Computed values

LDA predicts that MgYSn₂ [I4̄2m] has an average DOS within approximately ±0.4 eV of the Fermi level of 0.294 states/eV per atom.
LDA predicts that MoRuRhCo [Pmm2] has an average DOS within approximately ±0.4 eV of the Fermi level of 0.894 states/eV per atom.